Computed values

compound  space group  case  functional  remark  result
TaO  Pm-3m  Mo substituting for Ta, 1 in 12  r2SCAN  -  near-Fermi-level density of states (DOS, window half-width ≈ 0.4 eV) 0.255 states/eV per atom; near-E_F spin polarization -5.05 %; total magnetic moment per cell 1.008 Bohr magnetons; maximum atom-resolved spin moment 0.735 Bohr magnetons
TiCu6Al6  C2/m  -  r2SCAN  -  near-Fermi-level density of states (DOS, window half-width ≈ 0.4 eV) 0.308 states/eV per atom
Zr2CrTi3  P63/mmc  -  PBEsol  -  near-Fermi-level density of states (DOS, window half-width ≈ 0.4 eV) 1.429 states/eV per atom; ω_max(Γ) of the simulation cell 299.8 cm⁻¹
Y4RuIr2  R-3m  neutral Ir self-interstitial, 28 atoms per supercell  OFR2  -  near-Fermi-level density of states (DOS, window half-width ≈ 0.4 eV) 0.490 states/eV per atom
TaV2SnS8  P2/m  -  r2SCAN+D3(BJ)  -  near-Fermi-level density of states (DOS, window half-width ≈ 0.4 eV) 0.364 states/eV per atom; near-E_F spin polarization 81.54 %; maximum atom-resolved spin moment 1.630 Bohr magnetons
Hf2Ta2AlC3  P63/mmc  -  LDA (VWN)  -  near-Fermi-level density of states (DOS, window half-width ≈ 0.4 eV) 0.258 states/eV per atom
Nb6SnS8  P-3  substitutional Cl on the S site (4-fold site), 1/24 substitution  HSE06  -  near-Fermi-level density of states (DOS, window half-width ≈ 0.4 eV) 0.141 states/eV per atom
Pd5CuIn2  Pbam  neutral In monovacancy, 32 atoms per supercell  HSEsol  -  near-Fermi-level density of states (DOS, window half-width ≈ 0.4 eV) 0.271 states/eV per atom
Hf3Ta4NbC8  Cm  substitutional P on the C site (site 2 of 8), 1/24 substitution  r2SCAN  -  near-Fermi-level density of states (DOS, window half-width ≈ 0.4 eV) 0.273 states/eV per atom
Ge7Si4C  Cm  -  vdW-DF3-opt2  -  near-Fermi-level density of states (DOS, window half-width ≈ 0.4 eV) 0.084 states/eV per atom
YRh4Si2  P42/mnm  neutral Y monovacancy, 28 atoms per supercell  HSE06  -  near-Fermi-level density of states (DOS, window half-width ≈ 0.4 eV) 0.476 states/eV per atom
MoAl12  Im-3  -  LDA  -  near-Fermi-level density of states (DOS, window half-width ≈ 0.4 eV) 0.336 states/eV per atom
hexagonal close-packed Ru  -  -  r2SCAN+rVV10  -  near-Fermi-level density of states (DOS, window half-width ≈ 0.4 eV) 0.788 states/eV per atom
In2Al2N3P  Pm  -  HSE06  -  near-Fermi-level density of states (DOS, window half-width ≈ 0.4 eV) 0.026 states/eV per atom
V3Cr5  Cmmm  -  optB88-vdW  -  near-Fermi-level density of states (DOS, window half-width ≈ 0.4 eV) 0.763 states/eV per atom
Cs2NbClI5  I4mm  K substituting for Cs, 25% K  HSE06  -  near-Fermi-level density of states (DOS, window half-width ≈ 0.4 eV) 0.332 states/eV per atom
Nb3V3Fe2  Fmmm  -  HSE06  -  near-Fermi-level density of states (DOS, window half-width ≈ 0.4 eV) 0.442 states/eV per atom
BaNi4Au8  I4/mmm  neutral B interstitial, 26-atom cell  HSE12  -  near-Fermi-level density of states (DOS, window half-width ≈ 0.4 eV) 0.311 states/eV per atom
Ta2NbWS8  Pmm2  substitutional As on the S site (site 4 of 4), 1/32 substitution  r2SCAN+D3(BJ)+SOC  -  near-Fermi-level density of states (DOS, window half-width ≈ 0.4 eV) 0.501 states/eV per atom
Ti3AuAl2  P4/mmm  -  WC  -  near-Fermi-level density of states (DOS, window half-width ≈ 0.4 eV) 0.918 states/eV per atom
BaPt4In  F-43m  neutral Ba monovacancy, 24 atoms per supercell  HSE06  -  near-Fermi-level density of states (DOS, window half-width ≈ 0.4 eV) 0.445 states/eV per atom
MnCoSn4  C2/m  Fe substituting for Co, 1 in 4  vdW-DF2  doubtful  near-Fermi-level density of states (DOS, window half-width ≈ 0.4 eV) 0.548 states/eV per atom; near-E_F spin polarization 0.67 %; total magnetic moment per cell 0.303 Bohr magnetons; maximum atom-resolved spin moment 3.643 Bohr magnetons
ScZnIn2  Cmcm  neutral Zn monovacancy, 32 atoms per supercell  r2SCAN  -  near-Fermi-level density of states (DOS, window half-width ≈ 0.4 eV) 0.439 states/eV per atom
Sc3Hf2Sb3  P63/mcm  -  rSCAN  -  near-Fermi-level density of states (DOS, window half-width ≈ 0.4 eV) 0.603 states/eV per atom
LaYIn6  P4/mmm  substitutional Al on the In site (next to 8 In, 2 La and 2 Y), 1/24 substitution  r2SCAN  -  near-Fermi-level density of states (DOS, window half-width ≈ 0.4 eV) 0.431 states/eV per atom
MnNi5Sb  P4/mmm  Re substituting for Mn, 1 in 4  PBEsol  -  near-Fermi-level density of states (DOS, window half-width ≈ 0.4 eV) 0.831 states/eV per atom; near-E_F spin polarization 10.96 %; total magnetic moment per cell 14.27 Bohr magnetons; maximum atom-resolved spin moment 3.285 Bohr magnetons
Hf4ZrTiN6  P-1  -  r2SCAN  -  near-Fermi-level density of states (DOS, window half-width ≈ 0.4 eV) 0.329 states/eV per atom
Ti5GaSi2  I4/mcm  -  HSE06  -  near-Fermi-level density of states (DOS, window half-width ≈ 0.4 eV) 0.794 states/eV per atom
Sc2Pt2In  P4/mbm  neutral Pt monovacancy, 30 atoms per supercell  optB88-vdW  -  near-Fermi-level density of states (DOS, window half-width ≈ 0.4 eV) 0.675 states/eV per atom
MnIn2SnO6  R-3  neutral In monovacancy, 30 atoms per supercell  r2SCAN+rVV10  not the ground state  near-Fermi-level density of states (DOS, window half-width ≈ 0.4 eV) 0.029 states/eV per atom; near-E_F spin polarization 99.48 %; total magnetic moment per cell 12 Bohr magnetons; maximum atom-resolved spin moment 4.471 Bohr magnetons
SnZnCrSe4  Imma  substitutional Pb on the Sn site, 1/4 substitution  r2SCAN  -  near-Fermi-level density of states (DOS, window half-width ≈ 0.4 eV) 0.280 states/eV per atom; near-E_F spin polarization 42.33 %; total magnetic moment per cell 12.05 Bohr magnetons; maximum atom-resolved spin moment 3.165 Bohr magnetons
VNi7  P-6m2  neutral vanadium on the Ni site (site 1 of 3), 24 atoms per supercell  r2SCAN  -  near-Fermi-level density of states (DOS, window half-width ≈ 0.4 eV) 1.208 states/eV per atom